Computed values

LaSi2 on AlN(000-1) was studied in r2SCAN with HSE06 band edges (remark: this method failed its lab check), where its electron barrier equals 3.14 eV and its hole barrier equals 2.47 eV.
cubic ScAl<sub>3</sub>(100) on top of orthorhombic SiSe<sub>2</sub>(110) was studied in r2SCAN+rVV10 (remark: this method failed a lab check: work of separation), where its work of separation equals 0.59 J/m².
CaCu5-type ThIr<sub>5</sub>(10-10) on top of WC-type MoP(10-10) was studied in r2SCAN+rVV10, where its work of separation equals 3.80 J/m², its shortest distance across equals 2.25 Å and its contact potential equals -1.97 eV.
orthorhombic BiInO<sub>3</sub>(100) on top of orthorhombic KO(110) was studied in r2SCAN+rVV10, where its work of separation equals 0.77 J/m², its shortest distance across equals 2.13 Å and its interface dipole equals 2.38 eV.